Simulation summary

At the PBEsol+D3(BJ) level, the (010) surface plane of triclinic GaCsCl3 in P-1 (13.3 Å film) shows an ionization energy of 5.90 eV.
According to PBEsol, the (100) surface of Pb3Sn2SSe4 in I4/mmm (4.2 Å film) has an ionization energy of 4.76 eV.
At the r²SCAN level, the (010) surface plane of monoclinic KHO in P21/c (7.9 Å film) shows an ionization energy of 4.21 eV.
At the r²SCAN level, the (010) surface plane of monoclinic Ba7Sb4O in C2/m (8.5 Å film) shows an ionization energy of 3.02 eV.
At the r²SCAN level, a 2D form of hafnium triselenide shows an ionization energy of 5.59 eV.
At the LDA level, the (010) surface plane of monoclinic Al2NP in Cm (6.9 Å film) shows an ionization energy of 5.60 eV.
At the MS0 level, the (100) surface plane of tetragonal SnPbSe2 in P4/nmm (4.4 Å film) shows an ionization energy of 4.82 eV.
According to HSE06, the (100) surface plane of tetragonal ordered AlP0.8Sb0.2 in I-4 (17.7 Å film) has an ionization energy of 5.41 eV.
According to r²SCAN, the (111) surface of vacancy-ordered double perovskite Cs2HfBr6 in Fm-3m (18.7 Å film) has an ionization energy of 6.54 eV.
At the WC level, the (100) surface plane of orthorhombic ordered Mg0.5Hg0.5Te in Pmn21 (9.2 Å film) shows an ionization energy of 5.33 eV.
At the PBEsol level, the (001) surface of Ba2SnTe3 in C2/c (18.1 Å film) shows an ionization energy of 3.99 eV.
At the r2SCAN+rVV10 level, the (100) surface plane of orthorhombic Cu2GeSSe2 in Cmc21 (5.8 Å film) shows an ionization energy of 5.25 eV.
At the rev-vdW-DF2 level, a 2D form of monoclinic InTl5S4 in C2/m (2 layers) shows an ionization energy of 4.72 eV.
At the PBEsol level, the (11-20) surface plane of rhombohedral potassium niobium oxide in R-3 (10.9 Å film) shows an ionization energy of 6.55 eV.
According to mBEEF, the (010) surface plane of orthorhombic GaIn2P2Sb in Imm2 (6.3 Å film) has an ionization energy of 4.86 eV.
According to SOGGA, the (11-20) surface of LaNiO6I in P312 (10.4 Å film) has an ionization energy of 5.52 eV.